Computed values

| Compound | Space group | Theory | Result |
|---|---|---|---|
| Bi₄Pd₃PtSr₂ | P-4m2, No. 115 | r2SCAN+rVV10 | resistivity times mean free path along worst axis 68.2 ×10⁻¹⁶ Ω m² |
| Co₂H₆PaV | R-3m, No. 166 | r²SCAN | states at Fermi level with spin-orbit coupling 0.23 per eV per atom |
| Ca2AgAu3Ga4 | P-4m2 | r²SCAN | colour CIELAB (L*) 88; colour CIELAB (a*) -4; colour CIELAB (b*) 6; colour CIELAB (C*) 7 |
| Cl₇KSb₂ | P-1, No. 2 | r2SCAN+rVV10 | distance to the next valence band 0.00 eV |
| Ba₂FO₃Tm | P4/nmm, No. 129 | r2SCAN shifted to the HSE06 gap | refractive index at long wavelengths 1.83; electronic permittivity 3.36; refractive index at 589 nm 1.86; birefringence at long wavelengths 0.020; birefringence at 589 nm 0.020; Abbe number 43 |
| CuF₂Li₃O₂ | Cmmm, No. 65 | r²SCAN | electron mass (along c) 1.8 m_e; electron mass (along a) 2.2 m_e |
| Ru2Pt | P-3m1 | r²SCAN | calculated band gap with spin-orbit coupling 0.00 eV |
| HfPd7P2 | I4/mmm | r²SCAN | mean Bader charge (Hf) 1.88 e; mean Bader charge (Pd) -0.26 e; mean Bader charge (P) -0.04 e |
| C7H5Br2O2Re | P21/m | r2SCAN+rVV10 | electron mass (along b) 1.2 m_e; electron mass (at 5° from a) 1.9 m_e; electron mass (at 5° from the normal to the ab plane) 2.5 m_e |
| Bi2CoPdO6 | P21/c | r2SCAN+U | quadrupole coupling size (Co) 94.3 MHz; highest NQR line (Co) 20.0 MHz |
| As₂Cs₂O₈Zr | P-3, No. 147 | r²SCAN | mean electron mass 0.75 electron masses |
| C9H3Co2FO6 | C2/c | r2SCAN+rVV10 shifted to the HSE06 gap | refractive index at long wavelengths 1.73; electronic permittivity 3.01; refractive index at 589 nm 1.76; birefringence at long wavelengths 0.283; birefringence at 589 nm 0.305; Abbe number 35 |
| Al₂Cu₂Hf₂NiPt | P-4m2, No. 115 | r²SCAN | mean Bader basin volume (Hf) 13.0 Å³; mean Bader basin volume (Ni) 18.0 Å³; mean Bader basin volume (Pt) 25.8 Å³; mean Bader basin volume (Cu) 15.4 Å³; mean Bader basin volume (Al) 9.2 Å³ |
| C₂O₆PtRb₂ | C2/m, No. 12 | r2SCAN shifted to the HSE06 gap | refractive index at 589 nm (at 13° from c) 1.62; refractive index at 589 nm (at 13° from a) 1.71; refractive index at 589 nm (along b) 1.80 |
| MnNiSc | Imma, No. 74 | r²SCAN | elastic constant (C44) 68.1 GPa; elastic constant (C55) 76.8 GPa; elastic constant (C66) 58.5 GPa |
| I₄In₂KRb | P2/m, No. 10 | r2SCAN+rVV10 | hole mass (at 2° from a) 2.6 m_e; hole mass (along b) 2.8 m_e; hole mass (at 2° from the normal to the ab plane) 4.1 m_e |